Simulation summary

Ta2Mo3 (P4/mmm), (110) surface, 9.0 Å film by PBEsol (remark: doubtful) -> average DOS within approximately ±0.2 eV of the Fermi level 0.715 states/eV per atom